Computed values

At the DFT-LDA level, monoclinic In$_{2}$PbCl$_{2}$Br$_{2}$ (C2/m) (ε$_{biax}$ = +2.4% in the (001) plane) shows a m$_{e}$* of 0.50 m₀.
At the hybrid DFT (HSE06) level, PbCdF4 (P4/mmm) (at 20 GPa) shows a m$_{e}$* of 0.44 m₀.
At the vdW-DF-cx level, orthorhombic Rb$_{4}$F$_{3}$Br (Pmmm) (cell parameters taken from Cs$_{4}$F$_{3}$Br) shows a m$_{e}$* of 0.48 m₀.
According to DFT-LDA, Sr3PbS4 (P4/mmm) (on the lattice of Sr3CaS4) has a m$_{e}$* of 0.19 m₀.
At the r2SCAN+D3(BJ)-ATM level, orthorhombic ScKSnS$_{4}$ (Imma) shows a m$_{e}$* of 0.29 m₀.
According to hybrid DFT (HSE06), cubic Cs$_{2}$TlAlCl$_{6}$ (Fm-3m) (ε$_{biax}$ = -1.5% in the (111) plane) (remark: doubtful) has a m$_{e}$* of 0.42 m₀.
According to rev-vdW-DF2, triclinic C$_{2}$H$_{7}$N$_{3}$O$_{2}$ (P-1) (under 3 GPa) has a m$_{e}$* of 3.06 m₀.
According to DFT (r2SCAN), tetragonal LiBSe$_{2}$ (I-42d) (under uniaxial strain of -0.5% in the [001] direction) has a m$_{e}$* of 0.40 m₀.